Simulation summary

gaseous V(SMe)4, name: tetrakis(methanethiolato)vanadium by binary-encounter-Bethe (BEB) theory on Hartree-Fock orbitals with an ωB97M-V threshold (remark: not checked against measurements; its ionization threshold is unsure) -> peak electron-impact total ionization cross section (TICS) 29.3 Å², position of the maximum in the electron ionisation cross-section 68 eV